gaseous AlCl2(dmp)⁻, doublet, anion of: dichloro(3-dimethylaminopropyl)aluminium; ωB97X-D3(BJ) (remark: the ion is at best metastable); shortest centre–ligand Al–Cl bond distance 2.248 Å; longest centre–ligand distance r<sub>max</sub>(Al–Cl) 2.262 Å; distance from central Al to ligand C 2.011 Å; Al–N distance 2.608 Å; minimum C-Al-Cl angle 101 degrees; largest ∠C–Al–Cl 106 degrees
gaseous AlCl3(PH3)⁺, doublet, in loosely held pieces, cation of: trichloro(phosphine)aluminium; ωB97X-D3(BJ) (remark: DFT may falsely share the charge between the ion's pieces); minimum internuclear distance r<sub>min</sub>(Al–Cl) 2.027 Å; Al–P distance 3.611 Å
gaseous AlCl2(OtBu), name: (tert-butoxo)dichloroaluminium; ωB97X-D3(BJ); shortest centre–ligand Al–Cl bond distance 2.073 Å; longest centre–ligand distance r<sub>max</sub>(Al–Cl) 2.083 Å; Al–O distance 1.664 Å; chlorine–aluminum–chlorine angle 118 degrees; minimum Cl-Al-O angle 119 degrees; largest ∠Cl–Al–O 123 degrees
gaseous AlCl3(SMe2)⁺, doublet, in loosely held pieces, cation of: trichloro(dimethyl sulfide)aluminium; ωB97X-D3(BJ); minimum internuclear distance r<sub>min</sub>(Al–Cl) 2.036 Å; Al–S distance 3.879 Å